Simulation summary

## tetragonal VSc₂O₅ [No. 82], Al dopant on a vanadium site (4-fold site), 1 out of 5
HSE12 results
remark: doubtful
theoretical widest gap near the Fermi level: 2.576 eV

## tetragonal Al₄IrRh [No. 123], Ni dopant on a Rh site, 1 out of 4
vdW-DF2 results
density of states within about 0.4 eV of the Fermi level: 0.344 states/eV per atom